Within GGA-PBEsol, CaRuBN [P4/nmm] is found to have a volume of 12.7 Å³/atom.
the (1 0 0) HfFeNiSi<sub>2</sub> surface [I-4m2] (t<sub>film</sub> = 5.5 Å) was studied in HISS (remark: doubtful: it includes the strain energy of another functional's geometry), where its surface energy equals 1.91 J/m2.